| Compound | Symmetry | System | Theory | Remark | γ_surf [J m-2] |
|---|---|---|---|---|---|
| (112̄0)-oriented epsilon-In₂S₃ surface | - | 13.1 Å thin film | MACE-MPA-0 (machine-learned potential) | - | 0.40 |
| (112̄0)-oriented NiAl₅ surface | P3̄m1 | 4.2 Å thin film | HSE06 hybrid DFT | doubtful: it includes the strain energy of another functional's geometry | 1.26 |
| (110)-oriented Ti₂W surface | I4/mmm | 6.8 Å thin film | r²SCAN+SOC | - | 2.30 |
| (101̄1)-oriented CoAs₂O₆ surface | P3̄1m | 12.1 Å thin film | HSE06 hybrid DFT | not the ground state | 0.94 |
| LaIrZn | P-6m2 | (11-20) surface, 4.3 Å film | r²SCAN+D3(BJ)-ATM+SOC | - | 1.07 |
| (112̄0)-oriented BaCaAs₂ surface | P6̄m2 | 11.8 Å thin film | HSE06 hybrid DFT | doubtful: it includes the strain energy of another functional's geometry | 0.78 |
| (001)-oriented FeSbTe surface | P2₁/c | 5.9 Å thin film | PET-OMat-S (machine-learned potential) | - | 0.49 |
| (010)-oriented PdNi₃ surface | C2/m | 7.7 Å thin film | HSE06 hybrid DFT | doubtful: it includes the strain energy of another functional's geometry | 1.66 |
| TiTaMo4 | Cmmm | (010) surface, 14.3 Å film | r2SCAN meta-GGA | - | 4.05 |
| (112̄0)-oriented Ti₄C₂PSe surface | P6̄m2 | 8.0 Å thin film | HSE06 hybrid DFT | doubtful: it includes the strain energy of another functional's geometry | 2.18 |
| (101̄0)-oriented FeCoSi surface | P6̄2m | 10.1 Å thin film | r2SCAN meta-GGA | doubtful | 2.57 |
| (112̄0)-oriented K₄HgP₂ surface | R3̄m | 11.2 Å thin film | PET-OMat-S (machine-learned potential) | - | 0.25 |